Calculated properties

YAG (YAG), Ir replacing Y (Ir_Y), best-case growth conditions for incorporation, μ_Ir = 0 eV and μ_Y = -7.94 eV with the elemental standard states as zero | r²SCAN with HSE06 band edges (remark: not checked against measurements) | defect formation energy of the +2 charge state for EF at the valence band edge -1.28 eV | defect formation energy of the +1 charge state for EF at the valence band edge 0.35 eV | defect formation energy of the 0 charge state for EF at the valence band edge 3.19 eV | defect formation energy of the -1 charge state for EF at the valence band edge 6.98 eV | defect formation energy of the -2 charge state for EF at the valence band edge 11.13 eV | formation energy ΔEf with the Fermi level at the center of the bandgap 3.19 eV
Mg3CdTe4 (P-43m, cubic), B interstitial defect (B_i), alloy with ordered site occupancies, growth conditions best suited to forming the defect, μ_B − μ_B(elemental) = 0 eV | r²SCAN+rVV10 with HSE06 band edges (remark: a lower state may be missing; an unsure finite-size correction; not checked against measurements) | defect formation energy of the +3 charge state for EF at the valence band edge 1.27 eV
rhombohedral lanthanum aluminate (R-3c, rhombohedral), Mn replacing Al (Mn_Al), best-case growth conditions for incorporation, μ_Mn = 0 eV and μ_Al = -2.87 eV with the elemental standard states as zero | r²SCAN with HSE06 band edges (remark: not checked against measurements) | defect formation energy of the +1 charge state for EF at the valence band edge -2.55 eV | defect formation energy of the 0 charge state for EF at the valence band edge 0.57 eV | defect formation energy of the -1 charge state for EF at the valence band edge 4.38 eV | formation energy ΔEf with the Fermi level at the center of the bandgap 0.11 eV
HfZrO4 (P21), interstitial Fe, an ordered alloy, with the pure elements as reservoirs | hybrid DFT (HSE06) (remark: a lower state may be missing; an unsure finite-size correction; a hybrid suits this metal reservoir poorly; not checked against measurements) | defect formation energy of the +5 charge state for EF at the valence band edge -6.61 eV